Relaxed structures from a DFT study of interstitial Zn at the P core of the 30° Shockley partial in GaP (F-43m)

They can include metastable forms and reference structures, such as a clean host or a free molecule. Learned potentials proposed many of the starting structures, and made any amorphous part.

The defect in the dipole's cell (Ga288P288Zn, charge -1, net moment 1 μB), relaxed in r2SCAN:
577
Lattice="20.6184 -18.908 0.9328 19.5518 18.908 -0.8187 0 0 15.4207" pbc="T T T"
P 12.015 9.047 -0.344
Ga 27.627 9.849 -0.27
P 16.534 5.899 -0.176
Ga 25.444 6.683 -0.193
P 18.743 9.039 -0.154
P 25.416 9.041 -0.196
Ga 14.26 9.826 -0.223
P 14.284 12.192 -0.196
P 21.075 2.748 -0.068
Ga 16.595 3.538 -0.112
Ga 23.29 3.537 -0.091
P 23.227 5.896 -0.143
Ga 18.766 6.679 -0.142
Ga 20.972 9.824 -0.147
P 20.978 12.186 -0.111
Ga 16.527 12.972 -0.122
Ga 23.203 12.973 -0.137
P 23.239 15.337 -0.064
Ga 21.191 0.39 0.041
P 16.586 15.333 -0.037
Ga 18.827 16.134 -0.009
P 12.343 -0.407 0.101
Ga 14.55 0.395 0.051
Ga 25.827 -2.743 0.23
Ga 12.454 -2.776 0.262
P 28.168 -6.666 0.388
P 30.425 -3.446 0.389
Zn 9.165 -0.589 0.408
Ga 10.292 -5.963 0.454
Ga 30.408 -5.832 0.481
P 10.264 -3.611 0.453
P 8.066 -6.714 0.581
Ga 5.907 -2.775 0.709
Ga 32.692 -2.699 0.829
P 6.039 -0.394 0.867
Ga 3.836 0.41 0.925
P 39.613 -0.406 1.074
Ga 37.42 0.401 1.127
P 32.864 -0.353 1.232
P 4.066 2.771 1.16
Ga 6.33 3.546 1.234
P 6.386 5.911 1.322
Ga 33.164 3.604 1.445
P 33.202 5.952 1.481
Ga 8.642 6.665 1.495
P 10.977 2.71 1.633
P 30.951 2.89 1.611
Ga 28.76 6.737 1.613
P 28.745 9.083 1.635
Ga 10.894 9.863 1.558
Ga 13.217 3.532 1.734
P 13.162 5.896 1.659
P 26.561 5.908 1.726
Ga 15.402 6.681 1.738
P 15.387 9.044 1.718
Ga 24.303 9.818 1.742
P 17.729 2.751 1.836
P 24.407 2.752 1.84
Ga 19.951 3.535 1.847
Ga 26.616 3.546 1.778
P 19.888 5.894 1.792
Ga 22.111 6.677 1.785
P 22.082 9.035 1.777
Ga 17.624 9.825 1.771
P 17.639 12.187 1.807
P 24.295 12.173 1.778
Ga 19.871 12.975 1.826
P 28.886 -0.388 1.883
Ga 24.537 0.393 1.937
P 19.922 15.337 1.906
Ga 22.152 16.14 1.891
P 15.663 -0.397 1.996
P 22.327 -0.399 1.972
Ga 17.868 0.394 1.967
P 18.004 -16.139 2.126
Ga 20.228 -15.34 2.096
P 20.236 -3.54 2.105
Ga 15.773 -2.756 2.118
Ga 22.458 -2.756 2.108
Ga 11.325 0.41 2.092
P 20.294 -12.979 2.169
Ga 15.864 -12.179 2.224
Ga 22.525 -12.191 2.181
P 15.87 -9.823 2.245
P 22.55 -9.829 2.205
Ga 18.09 -9.04 2.204
Ga 24.785 -9.047 2.25
P 18.069 -6.682 2.185
P 24.778 -6.685 2.221
Ga 13.614 -5.914 2.248
Ga 20.292 -5.899 2.171
P 13.567 -3.556 2.19
P 26.973 -3.533 2.198
Ga 29.204 -2.706 2.24
Ga 30.937 0.632 2.243
Ga 27.015 -5.894 2.289
P 29.28 -9.86 2.389
Ga 11.42 -9.066 2.354
P 11.405 -6.717 2.37
P 31.533 -6.663 2.443
Ga 6.959 -5.956 2.536
Ga 9.188 -2.915 2.474
P 6.962 -3.608 2.609
P 9.233 -0.569 2.627
Ga 33.785 -5.908 2.654
P 33.836 -3.546 2.739
Ga 36.101 -2.776 2.832
P 2.739 -0.397 2.848
Ga 0.537 0.405 2.908
Ga 7.125 0.425 2.861
P 36.328 -0.417 3.037
Ga 34.138 0.363 3.132
P 7.47 2.753 3.174
P 34.246 2.752 3.329
Ga 32.096 6.731 3.423
Ga 9.77 3.46 3.491
Ga 29.886 3.702 3.55
P 9.769 5.849 3.457
P 29.858 6.025 3.541
P 12.015 9.049 3.512
Ga 12.011 6.669 3.562
Ga 14.258 9.832 3.634
Ga 27.633 9.835 3.586
P 14.37 2.744 3.699
P 27.728 2.762 3.698
Ga 16.597 3.538 3.745
P 16.534 5.898 3.681
P 23.23 5.894 3.711
Ga 18.765 6.678 3.713
Ga 25.447 6.686 3.66
P 18.743 9.038 3.701
P 25.417 9.041 3.659
Ga 20.971 9.823 3.709
P 14.279 12.2 3.662
P 20.978 12.184 3.744
Ga 16.522 12.975 3.737
Ga 23.202 12.973 3.722
Ga 27.802 0.378 3.826
P 21.076 2.748 3.785
Ga 23.29 3.535 3.762
P 16.577 15.337 3.827
P 23.238 15.334 3.796
Ga 18.818 16.137 3.848
P 19 -0.396 3.902
P 25.608 -0.401 3.902
Ga 14.58 0.392 3.933
Ga 21.207 0.39 3.887
P 21.33 -16.135 4.015
Ga 23.572 -15.339 4.03
P 16.898 -3.543 4.047
Ga 19.111 -2.754 4.02
P 12.4 -0.425 4.013
Ga 16.9 -15.346 4.07
P 16.962 -12.982 4.135
P 23.641 -12.977 4.108
Ga 19.184 -12.192 4.104
P 19.201 -9.83 4.128
Ga 21.428 -9.045 4.129
P 21.413 -6.685 4.107
Ga 16.951 -5.9 4.111
Ga 23.644 -5.904 4.133
P 23.59 -3.545 4.059
Ga 12.468 -2.789 4.13
Ga 25.818 -2.751 4.092
Ga 25.886 -12.199 4.176
P 25.915 -9.829 4.19
Ga 14.757 -9.044 4.181
P 14.737 -6.69 4.167
P 28.171 -6.664 4.242
P 30.438 -3.442 4.239
P 12.543 -9.834 4.262
Ga 28.16 -9.044 4.292
Ga 10.303 -5.979 4.334
Ga 30.412 -5.831 4.334
P 8.073 -6.725 4.441
P 10.295 -3.642 4.372
Ga 5.908 -2.777 4.578
Ga 32.727 -2.731 4.671
Ga 31.003 0.629 4.723
P 6.027 -0.409 4.75
Ga 3.845 0.412 4.796
P 39.585 -0.401 4.934
Ga 37.382 0.4 5.003
P 4.068 2.773 5.019
P 33.049 -0.411 5.077
Ga 6.333 3.547 5.101
P 6.387 5.913 5.181
Ga 33.183 3.61 5.276
P 33.209 5.955 5.329
P 30.986 2.873 5.427
Ga 8.642 6.666 5.353
Ga 10.893 9.865 5.413
P 10.959 2.686 5.477
P 13.156 5.883 5.514
Ga 28.755 6.74 5.495
P 28.745 9.081 5.503
Ga 13.197 3.512 5.588
Ga 26.607 3.548 5.614
P 19.89 5.894 5.647
P 26.556 5.908 5.582
Ga 15.395 6.674 5.592
Ga 22.112 6.676 5.639
P 15.384 9.039 5.571
P 22.081 9.034 5.632
Ga 17.621 9.821 5.625
Ga 24.303 9.816 5.598
P 24.296 12.171 5.634
P 29.061 -0.338 5.729
P 17.736 2.752 5.691
P 24.401 2.751 5.696
Ga 19.955 3.536 5.703
P 17.638 12.182 5.659
Ga 19.869 12.973 5.68
Ga 22.144 16.139 5.743
P 22.307 -0.402 5.838
Ga 17.899 0.396 5.823
Ga 24.506 0.392 5.815
P 19.917 15.333 5.758
P 15.709 -0.403 5.853
Ga 11.164 0.347 5.883
P 17.995 -16.138 5.984
Ga 20.222 -15.34 5.953
P 20.292 -12.978 6.024
Ga 22.524 -12.189 6.037
P 18.068 -6.682 6.041
Ga 20.29 -5.899 6.027
P 13.59 -3.568 6.049
P 20.233 -3.541 5.961
Ga 15.789 -2.762 5.973
Ga 22.454 -2.758 5.966
Ga 15.869 -12.176 6.076
P 15.871 -9.822 6.1
P 22.55 -9.826 6.06
Ga 18.09 -9.039 6.059
Ga 24.788 -9.043 6.107
P 24.785 -6.678 6.076
Ga 13.625 -5.924 6.105
Ga 27.024 -5.882 6.143
P 26.994 -3.515 6.051
Ga 29.232 -2.674 6.088
P 29.279 -9.86 6.246
Ga 11.43 -9.095 6.211
P 11.428 -6.76 6.222
P 31.529 -6.662 6.3
Ga 9.179 -2.865 6.325
Ga 6.96 -5.954 6.391
Ga 33.78 -5.906 6.518
P 6.965 -3.613 6.469
P 33.823 -3.542 6.615
Ga 36.083 -2.763 6.696
P 2.719 -0.398 6.695
Ga 7.132 0.386 6.71
P 9.22 -0.588 6.755
Ga 0.532 0.408 6.752
P 36.258 -0.398 6.923
Ga 34.05 0.425 7.048
P 7.465 2.731 7.03
P 34.231 2.789 7.195
Ga 9.763 3.446 7.336
P 9.769 5.841 7.311
Ga 32.096 6.709 7.281
Ga 29.892 3.593 7.385
P 29.875 5.949 7.389
Ga 12.008 6.666 7.413
P 12.014 9.047 7.365
Ga 27.626 9.842 7.441
P 14.37 2.739 7.547
P 27.708 2.775 7.544
P 16.534 5.897 7.534
Ga 25.444 6.68 7.517
P 25.416 9.036 7.515
Ga 14.258 9.826 7.487
P 14.282 12.191 7.514
Ga 27.877 0.423 7.621
P 21.077 2.748 7.643
Ga 16.593 3.537 7.596
Ga 23.291 3.536 7.619
P 23.227 5.894 7.568
Ga 18.765 6.678 7.567
P 18.741 9.038 7.556
Ga 20.969 9.822 7.564
P 20.974 12.182 7.599
Ga 16.524 12.971 7.588
Ga 23.197 12.973 7.574
P 23.228 15.332 7.648
P 25.664 -0.39 7.731
P 16.581 15.332 7.672
Ga 18.819 16.134 7.699
P 12.411 -0.426 7.79
P 18.999 -0.398 7.771
Ga 14.582 0.383 7.756
Ga 21.201 0.39 7.754
P 21.329 -16.133 7.868
Ga 16.898 -15.34 7.93
Ga 23.571 -15.337 7.884
P 16.902 -3.546 7.909
P 23.596 -3.539 7.912
Ga 19.112 -2.755 7.88
Ga 25.826 -2.743 7.94
P 16.959 -12.977 7.992
P 23.64 -12.975 7.963
Ga 19.182 -12.189 7.96
Ga 25.886 -12.201 8.034
P 19.201 -9.827 7.984
P 25.915 -9.831 8.047
Ga 14.755 -9.053 8.039
Ga 21.428 -9.042 7.984
P 14.738 -6.698 8.027
P 21.415 -6.682 7.962
Ga 16.952 -5.904 7.971
Ga 23.647 -5.899 7.987
Ga 12.465 -2.785 7.97
P 12.543 -9.853 8.124
Ga 28.158 -9.044 8.147
P 28.168 -6.665 8.099
P 30.425 -3.445 8.099
Ga 10.318 -6.021 8.167
Ga 30.407 -5.831 8.191
P 10.318 -3.709 8.171
P 8.075 -6.727 8.293
Ga 5.892 -2.763 8.422
Ga 32.693 -2.698 8.539
P 5.965 -0.395 8.599
Ga 3.799 0.412 8.648
P 39.597 -0.405 8.777
Ga 37.408 0.402 8.833
P 32.867 -0.352 8.942
P 4.06 2.772 8.876
Ga 6.336 3.529 8.95
P 6.386 5.901 9.037
Ga 33.164 3.603 9.158
P 33.202 5.951 9.197
Ga 8.641 6.662 9.203
P 10.978 2.691 9.325
P 30.951 2.889 9.323
Ga 28.76 6.731 9.323
P 28.747 9.074 9.345
Ga 10.893 9.863 9.267
Ga 13.204 3.522 9.434
P 13.161 5.89 9.365
P 26.56 5.904 9.437
Ga 15.398 6.678 9.446
P 15.385 9.041 9.427
P 17.731 2.751 9.544
Ga 26.615 3.543 9.489
P 19.888 5.893 9.502
Ga 22.11 6.676 9.495
P 22.081 9.034 9.487
Ga 17.621 9.823 9.481
Ga 24.302 9.817 9.451
P 17.634 12.185 9.516
P 24.296 12.171 9.484
Ga 19.865 12.973 9.535
P 9.139 -0.597 9.589
P 28.886 -0.388 9.594
P 24.407 2.751 9.551
Ga 19.951 3.535 9.557
P 19.909 15.333 9.616
Ga 22.135 16.137 9.594
P 15.684 -0.401 9.705
P 22.328 -0.399 9.688
Ga 11.239 0.348 9.675
Ga 17.88 0.395 9.682
Ga 24.537 0.392 9.65
P 17.999 -16.138 9.836
Ga 20.222 -15.337 9.806
P 20.237 -3.54 9.819
Ga 15.783 -2.759 9.829
Ga 22.459 -2.756 9.821
P 20.291 -12.976 9.879
Ga 15.864 -12.179 9.936
Ga 22.523 -12.188 9.891
P 22.548 -9.827 9.915
Ga 18.089 -9.04 9.916
P 18.07 -6.683 9.9
P 24.777 -6.683 9.932
Ga 20.292 -5.899 9.884
P 13.584 -3.565 9.897
P 26.973 -3.532 9.909
P 15.87 -9.824 9.96
Ga 24.784 -9.046 9.961
Ga 13.621 -5.921 9.959
Ga 27.014 -5.893 10
Ga 29.204 -2.706 9.95
Ga 30.939 0.631 9.954
P 29.279 -9.862 10.099
Ga 11.43 -9.095 10.069
P 11.426 -6.76 10.081
Ga 9.185 -2.86 10.063
P 31.532 -6.663 10.153
Ga 6.959 -5.95 10.237
P 6.97 -3.608 10.305
Ga 33.784 -5.908 10.364
P 33.835 -3.546 10.449
Ga 36.1 -2.775 10.543
P 2.682 -0.4 10.549
Ga 7.223 0.365 10.51
Ga 0.5 0.409 10.617
P 36.328 -0.417 10.749
Ga 34.138 0.362 10.845
P 7.488 2.716 10.882
P 34.245 2.752 11.042
Ga 32.097 6.73 11.143
Ga 9.773 3.452 11.174
P 9.773 5.844 11.162
P 12.016 9.049 11.221
Ga 29.886 3.702 11.262
P 29.859 6.025 11.254
Ga 12.012 6.669 11.265
Ga 14.258 9.832 11.343
Ga 27.633 9.834 11.292
P 14.366 2.745 11.4
P 27.728 2.762 11.41
P 16.533 5.897 11.389
P 23.229 5.894 11.421
Ga 18.764 6.677 11.422
Ga 25.447 6.685 11.37
P 18.742 9.037 11.411
P 25.417 9.04 11.368
Ga 20.969 9.821 11.418
P 14.278 12.2 11.372
Ga 16.522 12.975 11.448
Ga 23.198 12.97 11.424
Ga 27.803 0.379 11.538
P 21.075 2.748 11.496
Ga 16.593 3.536 11.451
Ga 23.289 3.534 11.473
P 20.974 12.182 11.452
P 16.575 15.336 11.539
P 23.228 15.33 11.496
P 12.359 -0.425 11.634
P 18.996 -0.396 11.622
P 25.609 -0.401 11.615
Ga 14.547 0.391 11.603
Ga 21.204 0.39 11.603
Ga 18.815 16.136 11.56
P 21.322 -16.133 11.725
Ga 23.564 -15.335 11.734
Ga 19.11 -2.753 11.735
Ga 16.899 -15.346 11.782
P 16.961 -12.982 11.848
P 23.637 -12.973 11.818
Ga 19.183 -12.192 11.815
P 19.201 -9.83 11.841
Ga 21.427 -9.045 11.84
P 21.413 -6.685 11.82
Ga 16.951 -5.899 11.827
Ga 23.644 -5.903 11.845
P 16.897 -3.542 11.764
P 23.59 -3.545 11.771
Ga 12.465 -2.782 11.817
Ga 25.819 -2.751 11.804
Ga 25.884 -12.198 11.882
P 25.915 -9.829 11.9
Ga 14.757 -9.042 11.897
P 14.736 -6.688 11.885
P 12.544 -9.835 11.988
Ga 28.16 -9.045 12.002
P 28.171 -6.665 11.953
Ga 10.3 -5.98 12.002
Ga 30.412 -5.831 12.044
P 10.29 -3.641 11.976
P 30.438 -3.443 11.95
P 8.072 -6.727 12.141
Ga 5.895 -2.784 12.259
Ga 32.727 -2.732 12.383
P 5.972 -0.408 12.378
Ga 31.005 0.628 12.436
Ga 3.802 0.416 12.466
P 39.578 -0.402 12.655
Ga 37.377 0.399 12.721
P 4.064 2.772 12.721
P 33.051 -0.411 12.79
Ga 6.335 3.543 12.779
P 6.386 5.909 12.885
Ga 33.184 3.61 12.99
P 33.21 5.955 13.046
P 30.987 2.873 13.139
Ga 8.643 6.66 13.055
Ga 10.893 9.863 13.122
P 10.977 2.711 13.18
P 13.162 5.895 13.221
Ga 28.756 6.745 13.206
P 28.744 9.087 13.213
Ga 13.213 3.531 13.292
Ga 26.607 3.55 13.325
P 26.557 5.911 13.292
Ga 15.401 6.68 13.301
Ga 22.111 6.675 13.349
P 15.387 9.043 13.281
P 22.08 9.033 13.342
Ga 17.624 9.823 13.336
Ga 24.302 9.815 13.306
P 24.292 12.17 13.339
P 29.063 -0.338 13.441
P 17.729 2.751 13.4
P 24.401 2.752 13.406
Ga 19.951 3.534 13.413
P 19.887 5.893 13.357
P 17.64 12.184 13.37
Ga 19.872 12.974 13.389
Ga 22.15 16.139 13.448
Ga 11.252 0.387 13.529
Ga 17.867 0.394 13.532
Ga 24.506 0.393 13.526
P 19.922 15.335 13.468
P 9.109 -0.567 13.6
P 15.66 -0.397 13.554
P 22.306 -0.402 13.55
P 17.993 -16.139 13.696
Ga 20.22 -15.34 13.664
P 20.291 -12.978 13.736
Ga 22.523 -12.188 13.747
Ga 20.29 -5.899 13.74
P 20.232 -3.541 13.675
Ga 15.774 -2.755 13.683
Ga 22.454 -2.758 13.678
Ga 15.869 -12.176 13.789
P 15.871 -9.821 13.814
P 22.551 -9.826 13.771
Ga 18.09 -9.039 13.772
Ga 24.788 -9.042 13.815
P 18.068 -6.682 13.755
P 24.786 -6.678 13.786
Ga 13.614 -5.912 13.815
P 13.568 -3.553 13.754
P 26.995 -3.515 13.762
Ga 29.233 -2.674 13.799
Ga 11.421 -9.066 13.925
P 11.406 -6.719 13.93
Ga 27.025 -5.882 13.853
Ga 9.166 -2.909 13.902
P 29.28 -9.864 13.955
P 31.53 -6.663 14.011
Ga 6.955 -5.961 14.089
Ga 33.78 -5.907 14.229
P 6.953 -3.614 14.157
P 33.824 -3.543 14.327
Ga 7.047 0.442 14.296
Ga 36.085 -2.764 14.408
P 2.735 -0.398 14.401
Ga 0.541 0.406 14.467
P 36.26 -0.4 14.641
P 7.469 2.744 14.729
Ga 34.052 0.423 14.762
P 34.233 2.787 14.906
Ga 9.776 3.451 15.038
P 9.77 5.842 15.023
Ga 32.093 6.722 14.991
Ga 29.892 3.596 15.096
P 29.874 5.953 15.099
Ga 12.013 6.667 15.123
Ga 27.878 0.424 15.331
P 14.366 2.748 15.26
P 27.708 2.777 15.255
P 25.665 -0.389 15.44
P 18.984 -0.397 15.475
P 21.332 -16.134 15.577
Ga 16.9 -15.341 15.642
Ga 23.572 -15.338 15.587
P 16.891 -3.542 15.617
P 23.597 -3.539 15.622
Ga 19.105 -2.754 15.589
P 16.961 -12.978 15.704
P 23.641 -12.976 15.672
Ga 19.184 -12.19 15.671
Ga 25.886 -12.2 15.737
P 19.203 -9.829 15.695
Ga 14.752 -9.046 15.749
Ga 21.43 -9.043 15.695
P 14.73 -6.69 15.736
P 21.417 -6.682 15.673
Ga 16.946 -5.9 15.68
Ga 23.648 -5.899 15.697
P 12.536 -9.835 15.835
P 25.915 -9.831 15.755
Ga 28.159 -9.046 15.856
